Computed values

| Formula | Space group | Theory | net magnetization [μB/atom] |
|---|---|---|---|
| alpha-Eu2GeS4 | - | r2SCAN meta-GGA | 2.00 |
| Sr6MgAg2 | Immm | r2SCAN meta-GGA | 0.08 |
| SrAlCr2O8 | Cm | r2SCAN+U | 0.08 |
| AgMn3Sn2S8 | R3m | r2SCAN meta-GGA | 0.00 |